Relaxed structures from a DFT study of interstitial H near the interface of amorphous HfO2 on amorphous SiO2

They can include metastable forms and reference structures, such as a clean host or a free molecule. Learned potentials proposed many of the starting structures, and made any amorphous part.

A periodic cell (HHf40O150Si35, charge +1), relaxed in HSE06:
226
Lattice="11 0 0 0 11 0 0 0 24.3671" pbc="T T T"
O 7.053 3.627 0.096
Hf 8.028 7.338 0.12
Si 8.04 2.328 0.174
Hf 3.268 10.7 0.271
O 0.805 8.593 0.478
O 1.171 3.262 0.568
O 7.095 1.187 0.911
Hf 4.337 7.551 0.928
O 9.348 2.783 1.059
Hf 10.599 4.65 1.124
O 6.251 8.017 1.242
Hf 10.805 10.189 1.236
O 1.544 0.21 1.342
O 8.723 5.738 1.342
O 9.048 8.655 1.43
Hf 7.344 10.068 1.515
O 3.961 0.823 1.882
O 3.434 9.235 1.889
O 9.159 0.138 1.992
Hf 2.249 2.113 2.068
O 0.586 5.928 2.333
O 4.219 3.28 2.402
O 3.406 6.667 2.488
Hf 5.692 1.887 2.625
O 7.427 2.913 2.921
O 5.864 10.771 2.894
O 0.308 1.731 3.045
Hf 7.833 4.896 3.021
O 0.228 9.058 2.976
Hf 9.322 1.897 3.098
O 9.816 4.148 3.206
Hf 1.669 7.608 3.279
O 1.857 3.708 3.358
O 7.652 9.223 3.362
O 5.89 5.409 3.46
Hf 9.385 8.258 3.506
Hf 3.704 10.45 3.514
Hf 3.838 4.914 3.566
O 2.603 1.062 3.954
O 8.245 6.625 4.061
Hf 0.369 5.022 4.337
O 8.278 0.598 4.382
O 10.914 7.089 4.549
O 2.76 8.79 4.498
O 5.445 1.679 4.59
O 2.193 6.018 4.643
Hf 6.693 10.19 4.843
Hf 1.154 2.025 5.008
O 10.003 2.374 5.206
O 4.7 10.222 5.203
O 3.942 3.922 5.332
O 7.564 4.416 5.272
Hf 6.556 6.299 5.366
O 6.169 8.259 5.367
O 9.333 8.963 5.442
O 4.54 6.337 5.617
O 0.333 0.214 5.674
O 1.297 3.906 5.797
Hf 9.262 0.391 6.119
O 10.14 5.273 6.05
Hf 4.177 8.404 6.148
Hf 4.516 2.203 6.27
Hf 9.889 7.27 6.44
Hf 8.935 3.666 6.46
O 2.506 1.682 6.617
Hf 2.81 5.213 6.589
O 7.375 10.655 6.705
O 7.918 6.655 6.958
O 8.412 1.853 7.178
O 0.571 8.063 7.221
O 2.894 9.803 7.23
Hf 0.944 10.081 7.17
O 4.956 0.602 7.496
O 3.209 7.054 7.526
O 5.989 2.886 7.555
O 9.933 10.354 7.777
O 5.124 8.77 7.912
O 3.46 3.741 7.964
O 1.273 5.527 8
O 0.091 2.978 8.07
Hf 6.829 0.954 8.227
O 8.817 4.277 8.398
O 5.644 5.747 8.387
Hf 1.902 2.251 8.492
O 1.098 0.372 8.703
Hf 7.704 6.022 8.909
Hf 1.743 7.366 8.936
Hf 4.032 10.426 8.897
O 9.725 6.601 9.016
Hf 10.793 4.636 9.13
Hf 5.195 3.89 9.188
Hf 4.84 7.438 9.359
O 3.456 1.384 9.537
O 8.488 1.045 9.649
O 3.165 8.7 9.617
O 6.086 10.468 9.581
O 0.437 8.883 9.701
Hf 10.222 10.745 9.739
O 6.899 7.615 9.803
O 6.035 2.169 10.065
O 3.344 6.194 10.099
O 6.966 4.538 10.162
O 1.423 3.567 10.298
O 0.819 6.134 10.47
Hf 8.047 2.841 10.565
O 9.062 9.288 10.65
O 9.865 3.727 10.835
Hf 10.308 7.607 10.834
O 4.038 3.796 10.969
Hf 7.058 9.379 10.953
O 10.926 0.959 11.088
O 5.093 8.418 11.318
Hf 4.231 1.763 11.437
Hf 2.448 5.016 11.392
O 3.909 10.712 11.384
O 8.83 6.594 11.785
Hf 0.257 2.659 11.889
O 7.268 10.85 12.218
Si 4.201 9.404 12.254
O 2.412 2.042 12.384
O 7.989 2.358 12.432
O 0.337 7.733 12.51
O 5.508 1.685 12.92
O 1.031 4.412 13.001
H 3.157 7.1 13.035
O 7.19 8.18 12.955
O 2.928 8.675 13.012
Si 7.042 1.195 13.069
O 3.437 6.148 13.173
Si 8.302 6.992 13.232
O 5.173 9.753 13.528
Si 1.839 1.454 13.822
O 0.328 1.977 13.777
O 1.886 10.864 13.751
O 7.638 5.788 14.068
Si 10.996 7.571 14.063
O 9.391 7.71 14.194
Si 6.208 8.711 14.185
O 9.653 4.2 14.299
Si 2.182 9.414 14.312
Si 0.245 4.597 14.465
O 7.47 0.94 14.605
O 4.993 4.634 14.641
Si 4.372 6.117 14.565
O 5.407 7.359 14.567
O 0.437 6.177 14.719
O 0.839 8.713 14.822
O 2.8 1.989 14.97
Si 8.367 4.784 15.12
O 7.172 9.403 15.271
O 3.205 9.437 15.534
O 7.199 3.809 15.71
Si 7.792 10.861 15.738
O 0.732 3.904 15.835
O 3.506 6.339 15.909
Si 5.596 3.881 15.978
O 9.363 10.929 16.153
O 4.965 2.419 16.259
O 9.012 5.571 16.367
Si 3.424 1.958 16.455
O 0.411 1.446 16.848
Si 3.427 9.949 17.042
O 7.071 0.231 17.123
O 3.164 0.528 17.132
Si 0.952 2.968 17.133
O 5.091 4.765 17.254
Si 10.103 0.654 17.412
O 2.556 2.976 17.363
Si 4.235 6.146 17.36
O 4.967 9.803 17.369
O 5.349 7.272 17.631
Si 8.967 5.73 17.966
O 2.566 9.037 18.04
Si 6.24 10.331 18.148
O 9.235 1.794 18.19
O 7.697 6.554 18.397
O 0.223 3.458 18.496
O 3.122 6.403 18.496
O 10.275 6.521 18.462
O 10.436 10.554 18.551
O 8.77 4.303 18.671
O 7.005 9.005 18.663
Si 6.487 7.483 18.754
Si 9.733 3.083 19.04
Si 2.662 7.844 19.133
O 5.937 0.235 19.436
O 1.223 7.65 19.752
Si 10.69 7.226 19.851
Si 9.909 10.189 20.045
O 5.955 7.064 20.219
O 9.855 8.582 20.164
O 3.691 8.327 20.296
O 8.438 10.786 20.329
Si 7.005 0.466 20.621
O 9.645 2.853 20.65
O 7.177 2.049 20.797
O 10.461 6.164 21.058
O 10.932 10.853 21.119
Si 4.748 7.491 21.203
Si 8.336 2.815 21.613
O 3.939 6.216 21.768
O 7.783 4.276 22.011
O 6.357 10.856 21.951
O 5.42 8.415 22.363
O 1.038 7.485 22.53
Si 0.438 0.271 22.585
O 0.988 1.812 22.598
Si 10.663 6.567 22.619
O 5.196 4.153 22.721
O 2.595 4.049 22.802
Si 3.875 5.072 22.927
O 1.745 10.232 22.94
O 8.559 2.017 23.025
Si 6.124 9.716 23.031
O 9.418 7.428 23.126
Si 6.685 4.571 23.174
Si 1.933 2.761 23.533
Si 1.624 8.612 23.482
O 6.763 6.103 23.593
O 10.819 5.341 23.667
O 7.494 9.351 23.83
O 10.43 10.924 23.765
O 3.196 8.552 23.862
O 3.027 1.758 24.19
O 5.206 10.311 24.229
O 3.93 5.851 24.334

A periodic cell (HHf40O150Si35, charge +1), relaxed in HSE06:
226
Lattice="11 0 0 0 11 0 0 0 24.3671" pbc="T T T"
O 7.03 3.682 0.073
Hf 8.021 7.368 0.118
Si 7.99 2.37 0.175
Hf 3.28 10.757 0.245
O 0.769 8.682 0.488
O 1.164 3.276 0.562
O 7.035 1.253 0.932
Hf 4.32 7.599 0.903
O 9.305 2.812 1.061
Hf 10.586 4.652 1.128
O 6.233 8.033 1.213
O 1.572 0.25 1.295
Hf 10.789 10.299 1.27
O 8.711 5.817 1.43
O 9.023 8.709 1.402
Hf 7.272 10.101 1.489
O 3.95 0.89 1.879
O 3.425 9.282 1.875
O 9.063 0.15 1.969
Hf 2.199 2.112 2.071
O 0.626 5.9 2.298
O 4.179 3.374 2.501
O 3.423 6.71 2.479
Hf 5.647 1.954 2.679
O 5.821 10.809 2.914
O 0.21 1.566 2.983
O 7.379 3.002 2.95
O 0.204 9.107 2.959
Hf 9.261 1.901 3.083
Hf 7.877 4.959 3.127
O 9.809 4.151 3.208
Hf 1.637 7.632 3.24
O 7.563 9.194 3.318
O 1.625 3.558 3.413
Hf 9.341 8.303 3.432
Hf 3.695 10.471 3.502
Hf 3.962 5.059 3.649
O 5.948 5.503 3.559
O 2.548 1.041 3.935
O 8.3 6.674 4.241
Hf 0.378 5.011 4.322
O 8.204 0.614 4.358
O 10.904 7.115 4.441
O 2.739 8.787 4.478
O 5.384 1.703 4.628
O 2.186 6.01 4.612
Hf 6.658 10.168 4.838
Hf 1.114 2.025 4.98
O 9.978 2.369 5.185
O 4.666 10.21 5.212
O 3.894 3.914 5.338
O 9.301 9.071 5.342
O 7.598 4.441 5.372
O 6.147 8.239 5.422
Hf 6.559 6.289 5.543
O 4.504 6.323 5.561
O 0.28 0.211 5.669
O 1.268 3.906 5.826
O 10.154 5.302 6.02
Hf 9.202 0.391 6.086
Hf 4.132 8.397 6.13
Hf 4.466 2.217 6.323
Hf 9.839 7.307 6.261
Hf 9.007 3.66 6.517
O 2.445 1.667 6.612
Hf 2.761 5.18 6.585
O 7.309 10.684 6.691
O 8.006 6.754 7.021
O 8.37 1.865 7.166
O 0.477 8.061 7.151
Hf 0.846 10.102 7.182
O 2.791 9.729 7.322
O 4.89 0.586 7.534
O 3.178 7.033 7.472
O 5.92 2.903 7.601
O 9.84 10.349 7.758
O 5.08 8.765 7.903
O 3.424 3.718 7.962
O 1.252 5.536 8.02
O 0.043 3.031 8.062
Hf 6.771 0.988 8.232
O 5.766 5.771 8.199
O 8.812 4.28 8.448
Hf 1.854 2.247 8.482
O 0.956 0.431 8.679
Hf 1.683 7.428 8.803
Hf 7.76 6.041 8.937
Hf 4.01 10.366 8.93
Hf 5.129 4.008 9.235
Hf 10.807 4.651 9.198
O 9.77 6.536 9.207
Hf 4.882 7.391 9.337
O 3.355 1.308 9.534
O 8.438 1.099 9.648
O 0.422 8.937 9.62
O 6.072 10.467 9.598
O 3.177 8.541 9.665
Hf 10.14 10.8 9.721
O 6.917 7.619 9.806
O 3.701 5.867 10.001
O 5.979 2.215 10.061
O 6.908 4.61 10.192
O 1.407 3.589 10.303
O 1.028 6.258 10.484
Hf 7.997 2.896 10.568
O 9.07 9.296 10.657
O 9.848 3.73 10.875
Hf 10.38 7.671 10.875
O 4.011 3.687 11.04
Hf 7.06 9.373 10.967
O 10.875 0.96 11.099
O 5.115 8.365 11.32
O 3.877 10.625 11.327
Hf 4.213 1.696 11.41
Hf 2.513 5.007 11.375
O 8.921 6.642 11.848
Hf 0.255 2.65 11.903
Si 4.203 9.35 12.234
O 7.301 10.86 12.208
O 2.383 1.965 12.365
O 7.91 2.398 12.427
O 0.359 7.822 12.57
O 5.464 1.607 12.916
O 1.06 4.393 12.994
H 3.144 7.094 13.035
O 7.228 8.199 12.973
O 2.943 8.645 13.033
Si 7.017 1.192 13.062
O 3.447 6.142 13.146
Si 8.352 7.029 13.28
O 5.188 9.748 13.484
Si 1.823 1.412 13.816
O 0.319 1.964 13.786
O 1.839 10.819 13.758
O 7.674 5.819 14.097
Si 0.02 7.588 14.116
Si 6.211 8.719 14.177
O 9.662 4.19 14.282
O 9.418 7.749 14.269
Si 2.206 9.394 14.334
Si 0.257 4.581 14.45
Si 4.384 6.116 14.541
O 5.412 7.363 14.541
O 7.461 0.951 14.597
O 5.01 4.637 14.618
O 0.444 6.16 14.7
O 0.904 8.669 14.915
O 2.794 1.95 14.956
Si 8.389 4.779 15.123
O 7.144 9.421 15.282
O 3.269 9.474 15.52
O 7.206 3.814 15.703
Si 7.769 10.881 15.742
O 0.729 3.893 15.827
O 3.512 6.344 15.88
Si 5.602 3.886 15.962
O 4.959 2.427 16.234
O 9.336 10.942 16.168
Si 3.422 1.958 16.44
O 9.054 5.532 16.38
O 0.401 1.442 16.858
Si 3.428 9.961 17.046
O 7.032 0.259 17.117
O 3.171 0.539 17.142
Si 0.947 2.966 17.13
O 5.088 4.772 17.233
O 2.554 2.979 17.345
Si 4.236 6.156 17.336
Si 10.087 0.663 17.423
O 4.95 9.794 17.424
O 5.351 7.279 17.61
Si 8.975 5.731 17.973
O 2.528 9.039 18
O 9.225 1.81 18.2
Si 6.238 10.341 18.157
O 7.69 6.554 18.359
O 0.223 3.461 18.495
O 3.115 6.416 18.465
O 10.27 6.54 18.476
O 7.029 9.015 18.634
O 10.411 10.564 18.566
O 8.775 4.319 18.707
Si 6.493 7.497 18.728
Si 9.736 3.092 19.054
Si 2.653 7.856 19.103
O 5.933 0.233 19.451
O 1.23 7.655 19.756
Si 10.695 7.241 19.864
Si 9.894 10.203 20.064
O 5.963 7.098 20.202
O 3.699 8.359 20.243
O 9.864 8.596 20.187
O 8.416 10.78 20.358
Si 6.993 0.485 20.634
O 9.648 2.855 20.664
O 7.176 2.069 20.78
O 10.472 6.179 21.072
O 10.906 10.89 21.131
Si 4.742 7.529 21.169
Si 8.326 2.833 21.611
O 3.923 6.259 21.733
O 7.776 4.3 21.987
O 6.325 10.911 21.973
O 5.391 8.461 22.338
Si 0.424 0.325 22.589
O 0.982 1.863 22.581
Si 10.655 6.594 22.631
O 1.027 7.517 22.563
O 5.184 4.204 22.687
O 2.58 4.101 22.794
Si 3.863 5.121 22.899
O 1.727 10.283 22.929
O 8.517 2.04 23.031
Si 6.117 9.738 23.024
Si 6.676 4.614 23.143
O 9.409 7.457 23.125
Si 1.937 2.8 23.518
Si 1.592 8.674 23.494
O 6.771 6.144 23.557
O 10.785 5.363 23.681
O 10.427 0.007 23.786
O 7.49 9.368 23.803
O 3.171 8.616 23.855
O 3.045 1.797 24.146
O 3.923 5.908 24.301
O 5.235 10.312 24.268

A periodic cell (HHf40O150Si35, net moment 1 μB), relaxed in HSE06:
226
Lattice="11 0 0 0 11 0 0 0 24.3671" pbc="T T T"
O 7.034 3.698 0.071
Hf 8.03 7.364 0.143
Si 7.981 2.38 0.175
Hf 3.324 10.778 0.212
O 0.791 8.752 0.548
O 1.175 3.268 0.562
O 7.017 1.276 0.931
Hf 4.327 7.613 0.888
O 9.302 2.816 1.051
Hf 10.584 4.641 1.142
O 6.24 8.032 1.194
O 1.653 0.264 1.274
O 9.026 8.724 1.393
Hf 10.827 10.412 1.369
O 8.72 5.855 1.503
Hf 7.273 10.108 1.47
O 3.488 9.311 1.844
O 3.994 0.921 1.857
O 9.018 0.162 1.958
Hf 2.224 2.108 2.063
O 0.664 5.872 2.282
O 4.179 3.408 2.529
O 3.453 6.73 2.474
Hf 5.66 1.982 2.697
O 0.173 1.406 2.892
O 5.846 10.823 2.919
O 7.388 3.036 2.972
O 0.199 9.131 2.98
Hf 9.255 1.901 3.087
O 9.829 4.138 3.21
Hf 7.911 4.988 3.235
Hf 1.629 7.634 3.219
O 7.551 9.164 3.29
O 1.525 3.465 3.41
Hf 9.336 8.296 3.405
Hf 3.735 10.478 3.48
O 5.998 5.529 3.644
Hf 4.032 5.113 3.678
O 2.556 1.03 3.909
O 8.213 0.613 4.346
Hf 0.408 4.992 4.323
O 8.366 6.691 4.347
O 10.932 7.113 4.398
O 2.761 8.788 4.426
O 5.379 1.714 4.631
O 2.208 5.996 4.593
Hf 6.683 10.126 4.836
Hf 1.147 1.993 4.998
O 10.032 2.351 5.153
O 4.693 10.194 5.196
O 3.905 3.906 5.326
O 9.3 9.109 5.302
O 7.672 4.457 5.439
O 6.155 8.191 5.409
O 4.495 6.308 5.574
O 0.323 0.184 5.699
Hf 6.565 6.261 5.726
O 1.302 3.891 5.818
O 10.205 5.32 6.019
Hf 9.239 0.348 6.06
Hf 4.12 8.393 6.103
Hf 9.85 7.326 6.215
Hf 4.492 2.222 6.349
O 2.46 1.651 6.623
Hf 9.112 3.649 6.56
Hf 2.79 5.162 6.584
O 7.334 10.691 6.662
O 8.44 1.857 7.134
O 8.074 6.852 7.086
O 0.483 8.091 7.114
O 2.81 9.697 7.333
Hf 0.88 10.127 7.26
O 4.93 0.615 7.54
O 3.224 7.012 7.49
O 5.955 2.941 7.6
O 5.146 8.759 7.81
O 9.839 10.357 7.774
O 0.084 3.059 8.037
O 3.461 3.691 7.958
O 1.278 5.539 7.994
O 5.897 5.778 8.052
Hf 6.824 1.037 8.185
Hf 1.909 2.234 8.515
O 8.854 4.31 8.463
O 0.902 0.494 8.736
Hf 1.674 7.446 8.756
Hf 7.809 6.07 8.978
Hf 4.198 10.252 8.964
Hf 10.868 4.66 9.205
O 9.835 6.542 9.217
Hf 5.149 4.023 9.27
Hf 4.878 7.391 9.268
O 6.317 10.529 9.491
O 3.344 1.212 9.59
O 8.51 1.199 9.641
O 3.168 8.493 9.628
O 0.434 8.97 9.601
Hf 10.126 10.854 9.743
O 6.851 7.55 9.946
O 3.879 5.746 9.966
O 5.99 2.228 10.078
O 6.92 4.631 10.19
O 1.45 3.55 10.278
O 1.109 6.276 10.455
Hf 7.999 2.913 10.611
O 9.053 9.299 10.612
O 9.889 3.712 10.884
Hf 10.429 7.688 10.87
Hf 7.067 9.383 10.91
O 3.99 3.615 11.088
O 10.833 0.911 11.246
O 4.23 10.487 11.273
Hf 4.211 1.649 11.427
Hf 2.624 5.087 11.459
O 4.724 7.964 11.65
Hf 0.342 2.665 11.826
O 8.934 6.622 11.77
H 4.468 7.151 12.162
O 7.295 10.81 12.225
O 7.878 2.366 12.447
Si 4.118 9.33 12.376
O 2.386 1.718 12.453
O 0.369 7.77 12.571
O 5.452 1.545 12.949
O 1.157 4.399 12.886
O 7.217 8.13 12.938
O 3.63 6.029 13.01
Si 7.008 1.143 13.078
O 2.701 9.067 13.055
Si 8.358 6.957 13.216
O 5.186 9.654 13.564
O 0.415 2.365 13.889
Si 1.768 1.462 13.959
O 7.696 5.723 14.013
Si 0.035 7.426 14.106
O 9.425 7.638 14.223
Si 6.251 8.628 14.196
O 1.297 10.949 14.158
O 9.653 4.081 14.294
Si 0.294 4.337 14.394
Si 1.967 9.521 14.437
Si 4.377 6.047 14.455
O 7.485 0.897 14.604
O 5.03 4.575 14.648
O 0.418 5.969 14.602
O 5.462 7.273 14.57
O 2.845 1.909 15.043
O 0.853 8.511 14.976
Si 8.411 4.742 15.103
O 7.221 9.352 15.265
O 3.114 9.651 15.543
Si 7.825 10.82 15.732
O 7.23 3.812 15.751
O 3.493 6.307 15.8
O 0.749 3.909 15.903
Si 5.624 3.884 16
O 9.395 10.932 16.161
O 5 2.422 16.326
O 9.065 5.545 16.344
Si 3.461 1.975 16.539
O 0.441 1.449 16.901
O 7.105 0.187 17.119
Si 3.414 10.016 17.07
Si 0.974 2.981 17.189
O 5.076 4.792 17.244
O 3.217 0.59 17.31
Si 4.186 6.155 17.27
O 4.968 9.802 17.3
Si 10.113 0.666 17.429
O 2.58 3.013 17.411
O 5.275 7.294 17.606
Si 8.955 5.737 17.934
O 2.545 9.069 18.025
Si 6.228 10.306 18.119
O 9.232 1.816 18.181
O 7.631 6.523 18.278
O 3.048 6.416 18.392
O 10.219 6.566 18.485
O 0.235 3.454 18.555
O 10.428 10.578 18.589
O 8.78 4.326 18.682
Si 6.442 7.453 18.704
O 6.968 8.976 18.655
Si 9.726 3.095 19.052
Si 2.641 7.846 19.08
O 5.906 0.223 19.397
O 1.217 7.664 19.745
Si 10.681 7.25 19.868
Si 9.88 10.213 20.075
O 5.951 7.031 20.187
O 3.704 8.32 20.218
O 9.856 8.607 20.203
O 8.391 10.783 20.313
Si 6.96 0.47 20.59
O 9.604 2.846 20.657
O 7.132 2.053 20.77
O 10.487 6.191 21.083
Si 4.74 7.495 21.153
O 10.851 10.901 21.179
Si 8.282 2.82 21.602
O 3.903 6.242 21.722
O 6.304 10.867 21.921
O 7.739 4.291 21.968
O 5.394 8.43 22.32
Si 0.407 0.34 22.622
O 0.973 1.875 22.578
Si 10.649 6.6 22.648
O 1.011 7.535 22.617
O 5.169 4.206 22.703
O 2.56 4.112 22.784
Si 3.847 5.122 22.901
O 1.715 10.298 22.93
O 8.484 2.035 23.023
Si 6.133 9.708 22.995
Si 6.665 4.62 23.145
O 9.395 7.454 23.124
Si 1.937 2.803 23.51
Si 1.577 8.706 23.536
O 6.777 6.148 23.558
O 10.764 5.362 23.693
O 3.17 8.637 23.845
O 7.505 9.354 23.775
O 10.445 0.053 23.853
O 3.072 1.81 24.102
O 5.27 10.307 24.241
O 3.904 5.919 24.294

A periodic cell (HHf40O150Si35, net moment 1 μB), relaxed in HSE06:
226
Lattice="11 0 0 0 11 0 0 0 24.3671" pbc="T T T"
O 7.041 3.697 0.067
Si 7.999 2.385 0.185
Hf 8.057 7.362 0.153
Hf 3.349 10.777 0.215
O 1.223 3.279 0.554
O 0.829 8.765 0.569
O 7.034 1.274 0.928
Hf 4.353 7.612 0.89
O 9.314 2.817 1.073
Hf 10.611 4.625 1.145
O 6.264 8.024 1.21
O 1.683 0.278 1.271
O 9.043 8.723 1.402
Hf 10.853 10.433 1.389
O 8.743 5.84 1.5
Hf 7.28 10.093 1.474
O 4.016 0.912 1.862
O 3.494 9.303 1.856
O 9.024 0.152 1.967
Hf 2.261 2.116 2.056
O 0.677 5.867 2.281
O 4.18 3.398 2.524
O 3.465 6.718 2.463
Hf 5.669 1.969 2.696
O 0.169 1.374 2.887
O 5.857 10.81 2.925
O 7.394 3.024 2.973
O 0.216 9.134 2.989
Hf 9.254 1.884 3.094
O 9.839 4.124 3.219
Hf 7.929 4.973 3.222
Hf 1.647 7.633 3.212
O 7.555 9.145 3.297
O 1.517 3.449 3.398
Hf 9.351 8.294 3.404
Hf 3.746 10.469 3.486
O 6.01 5.519 3.634
Hf 4.04 5.108 3.675
O 2.561 1.02 3.903
Hf 0.415 4.986 4.314
O 8.37 6.681 4.333
O 8.199 0.596 4.355
O 10.941 7.105 4.389
O 2.774 8.769 4.441
O 5.363 1.7 4.624
O 2.218 5.982 4.577
Hf 6.691 10.108 4.841
Hf 1.14 1.971 4.983
O 10.021 2.318 5.155
O 4.701 10.176 5.202
O 3.907 3.899 5.318
O 9.304 9.095 5.304
O 7.679 4.437 5.431
O 6.168 8.183 5.449
O 4.507 6.298 5.566
O 0.308 0.165 5.686
Hf 6.573 6.239 5.689
O 1.298 3.877 5.806
O 10.209 5.299 6.005
Hf 9.223 0.343 6.07
Hf 4.139 8.376 6.123
Hf 9.854 7.3 6.199
Hf 4.468 2.21 6.336
O 2.447 1.648 6.605
Hf 9.121 3.618 6.56
Hf 2.773 5.156 6.578
O 7.324 10.657 6.684
O 8.399 1.839 7.141
O 8.082 6.795 7.057
O 0.477 8.039 7.125
Hf 0.844 10.077 7.231
O 2.795 9.712 7.336
O 3.164 7.022 7.432
O 4.908 0.563 7.523
O 5.937 2.885 7.585
O 9.829 10.322 7.757
O 3.448 3.688 7.928
O 5.096 8.739 7.887
O 0.036 3.048 8.002
O 1.277 5.509 8.025
O 5.855 5.773 8.071
Hf 6.789 0.977 8.216
Hf 1.853 2.245 8.493
O 8.844 4.266 8.455
O 0.916 0.459 8.688
Hf 1.694 7.412 8.786
Hf 7.817 6.033 8.939
Hf 4.048 10.335 8.932
Hf 5.14 4.003 9.226
Hf 10.848 4.63 9.23
O 9.81 6.49 9.277
Hf 4.926 7.366 9.332
O 3.353 1.272 9.495
O 8.452 1.108 9.631
O 0.445 8.936 9.58
O 6.117 10.441 9.573
O 3.21 8.483 9.652
Hf 10.12 10.798 9.728
O 6.955 7.59 9.809
O 3.824 5.781 9.918
O 5.989 2.199 10.038
O 6.918 4.602 10.154
O 1.413 3.54 10.27
O 1.1 6.273 10.494
Hf 8.002 2.887 10.571
O 9.084 9.267 10.647
O 9.861 3.689 10.875
Hf 10.433 7.675 10.9
O 4.016 3.637 11
Hf 7.074 9.353 10.981
O 10.843 0.911 11.136
O 5.145 8.341 11.282
O 3.914 10.583 11.252
Hf 4.215 1.665 11.38
Hf 2.618 5.067 11.44
Hf 0.3 2.62 11.886
O 9.008 6.647 11.926
H 6.002 5.692 12.121
Si 4.203 9.31 12.198
O 7.355 10.884 12.154
O 2.391 1.887 12.339
O 7.869 2.425 12.432
O 0.382 7.921 12.58
O 5.451 1.558 12.894
Si 7.012 1.18 13.04
O 1.038 4.358 12.962
O 3.483 5.905 13.012
O 7.286 8.217 12.984
O 2.952 8.708 13.018
Si 8.425 7.075 13.343
O 5.235 9.744 13.405
Si 1.861 1.433 13.838
O 0.343 1.934 13.772
O 1.958 10.86 13.988
Si 0.083 7.628 14.126
Si 6.184 8.676 14.145
O 7.744 5.89 14.195
O 9.661 4.171 14.275
O 9.483 7.832 14.314
Si 0.257 4.577 14.415
Si 4.337 6.052 14.367
O 5.373 7.32 14.405
Si 2.323 9.364 14.374
O 7.458 0.909 14.569
O 5.081 4.626 14.605
O 0.437 6.157 14.642
O 2.816 2.149 14.901
O 1.005 8.65 14.953
Si 8.427 4.776 15.158
O 7.065 9.385 15.3
O 3.408 9.352 15.566
O 7.237 3.828 15.748
O 3.497 6.309 15.747
Si 7.677 10.854 15.747
O 0.728 3.903 15.805
Si 5.621 3.926 15.967
O 4.959 2.475 16.275
O 9.219 10.918 16.267
Si 3.412 2.019 16.392
O 9.155 5.459 16.423
O 0.315 1.464 16.844
O 3.123 0.544 16.949
O 6.833 0.285 17.045
Si 0.908 2.973 17.107
Si 3.373 9.969 17.055
O 5.088 4.837 17.216
Si 4.234 6.224 17.194
O 2.509 2.951 17.363
O 5.362 7.356 17.436
Si 10.025 0.682 17.456
O 4.782 9.833 17.748
Si 8.969 5.739 17.991
O 2.373 9.109 17.984
O 9.166 1.833 18.237
O 7.666 6.589 18.237
Si 6.184 10.39 18.197
O 3.131 6.52 18.34
O 0.176 3.491 18.463
O 10.239 6.562 18.525
Si 6.472 7.547 18.594
O 7.038 9.063 18.556
O 10.414 10.616 18.614
O 8.737 4.361 18.787
Si 2.624 7.905 19.047
Si 9.71 3.121 19.068
O 5.998 0.297 19.495
O 1.251 7.607 19.771
Si 10.707 7.246 19.9
O 5.923 7.142 20.063
Si 9.922 10.225 20.111
O 3.669 8.4 20.195
O 9.909 8.618 20.228
O 8.444 10.784 20.42
Si 7.042 0.526 20.683
O 9.692 2.877 20.682
O 7.224 2.111 20.813
O 10.501 6.188 21.113
Si 4.742 7.568 21.082
O 10.922 10.908 21.189
Si 8.378 2.87 21.638
O 3.957 6.289 21.681
O 7.832 4.338 22.009
O 6.359 10.963 22.019
O 5.424 8.497 22.243
Si 0.456 0.353 22.638
O 1.026 1.886 22.583
O 1.04 7.535 22.64
O 5.221 4.24 22.651
Si 10.679 6.6 22.671
O 2.617 4.127 22.767
Si 3.898 5.158 22.854
O 8.559 2.064 23.049
Si 6.161 9.727 23.001
O 1.756 10.305 22.951
Si 6.704 4.639 23.143
O 9.432 7.46 23.151
Si 1.996 2.821 23.503
O 6.792 6.165 23.568
Si 1.609 8.709 23.553
O 10.793 5.354 23.705
O 3.204 8.637 23.847
O 7.525 9.34 23.78
O 10.487 0.067 23.865
O 3.122 1.819 24.104
O 3.948 5.939 24.258
O 5.296 10.274 24.274
